Calculated properties

r2SCAN meta-GGA run on amorphous InGaZnO4, In atom (bonded to 6 O; 3.63 Å from the defect) at an O vacancy (charge 0; the missing O was bonded to 3 In and 1 Zn; nearest metals In at 1.3 Å, In at 2.1 Å, Zn at 2.2 Å, In at 2.9 Å and Ga at 3.0 Å) (remark: such values missed their lab check, which had only other elements; a learned potential made the glass) finished: nuclear quadrupole interaction constant C_Q(¹¹⁵In) = 161 MHz, electric field gradient asymmetry parameter = 0.80